Calculated properties

Task: estimate the LAK result for MgZn2S2Se (space group P3m1) (-1.5% (0001) biaxial strain).
Answer: calculated E_gap 2.62 eV

Q: What does PBE+D3(BJ) give for CdHgI4 (space group P-4m2)?
A: The calculated E_gap is 1.45 eV.

Task: estimate the HSE06@PBE result for WMoSe2Te2 (space group P3m1) (biaxially strained by +2% in the (0001) plane, cell otherwise fixed) (remark: doubtful: the step to a band edge, which was taken from another method's bands, may not hold here).
Answer: calculated E_gap 0.96 eV

Task: estimate the HSEsol result for BiSb3Se4Te2 (space group Pm) (biaxially strained by +3% in the (001) plane, cell otherwise fixed).
Answer: calculated E_gap 0.61 eV

Task: estimate the PBE+D3 result for alpha-cristobalite silica (space group P4_12_12) (uniaxially strained by +2% along [110], zero transverse strain).
Answer: calculated E_gap 5.98 eV
In experiments on unstrained SiO2 (α-quartz, P3121), the band gap is 8.9 eV.

Q: What does PBEsol give for CoAg (space group P-6m2) (-3% (11-20) biaxial strain)?
A: The calculated E_gap is 0.00 eV.

Q: What does PBEsol give for PbHgSeTe (space group R3m) (lattice fixed to that of CdHgSeTe)?
A: The calculated E_gap is 0.00 eV.

Q: What does HSEsol give for hexagonal boron nitride?
A: The calculated E_gap is 4.78 eV.
When it is measured, the band gap is 5.95 eV (hexagonal).